Simulation summary

rutile SnO<sub>2</sub> (space group P4<sub>2</sub>/mnm, No. 136), O-site C (C<sub>O</sub>), charge state +2, C1 symmetry; RPBE at r²SCAN's lattice; ⟨d(C–O)⟩ over 2 O neighbors of the defect C 1.297 Å
ordered Hf<sub>0.5</sub>Zr<sub>0.5</sub>O<sub>2</sub> (space group Pc, No. 7), complex formed by O-site C and Hf-site Mg (C<sub>O</sub>–Mg<sub>Hf</sub>), polar ortho. phase, Hf and Zr (001) planes stacked alternately, O site of coordination number 3, net charge +2, C1 defect symmetry; r²SCAN; ⟨d(C–O)⟩ over 2 O neighbors of the defect C 1.309 Å; net spin magnetic moment 0 μB
m-HfO<sub>2</sub>, complex formed by O-site C and Hf-site Y (C<sub>O</sub>–Y<sub>Hf</sub>), net charge +3, oxygen site of coordination number 3, defect symmetry C1; HSE06 at r²SCAN's lattice; ⟨d(C–O)⟩ over 2 O neighbors of the defect C 1.279 Å
alpha-Al<sub>2</sub>O<sub>3</sub>, complex formed by Al-site C and Al-site Ca (C<sub>Al</sub>–Ca<sub>Al</sub>), charge state 0, C1 symmetry; HSE06 at r²SCAN's lattice; ⟨d(C–O)⟩ over 2 O neighbors of the defect C 1.264 Å
bixbyite In2O3 (space group Ia-3), C on O's site next to Ge on In's site, charge +3, C1 symmetry; RPBE at r²SCAN's lattice; ⟨d(C–O)⟩ over 2 O neighbors of the defect C 1.294 Å
β-Ga<sub>2</sub>O<sub>3</sub>, complex formed by O-site C and Ga-site Mg (C<sub>O</sub>–Mg<sub>Ga</sub>), +2 charge state, on 6-fold gallium and 3-fold oxygen sites, in C1 symmetry; r²SCAN; ⟨d(C–O)⟩ over 2 O neighbors of the defect C 1.397 Å; net spin magnetic moment 1 μB
m-ZrO<sub>2</sub>, complex formed by O-site C and Zr-site Mg (C<sub>O</sub>–Mg<sub>Zr</sub>), net charge +4, oxygen site of coordination number 3, defect symmetry C1; r²SCAN; ⟨d(C–O)⟩ over 2 O neighbors of the defect C 1.266 Å; net spin magnetic moment 0 μB